Calculated properties

[PBEsol+D3(BJ)] Au3In3S3TeSe2 in Cm (remark: doubtful: it includes the strain energy of another functional's geometry): energy of mixing from AuInSTe and AuInSSe in the R3m structure = 2.375 meV/atom